Computed values

We ran r²SCAN on Zr₅CuS₁₀ in No. 1 and found that its mean Bader charge (Cu) is 0.57 e, its mean Bader charge (Zr) is 2.13 e and its mean Bader charge (S) is -1.12 e.